Calculated properties

formula  space group  system  functional  Cd–S nearest-neighbour bond length for charge 0 [angstrom]  Cd displacement from the ideal lattice site, charge state 0 [angstrom]
galena (lead monosulfide)  Fm-3m  Cd-on-Pb substitution  DD-RSH-CAM  2.79  0.01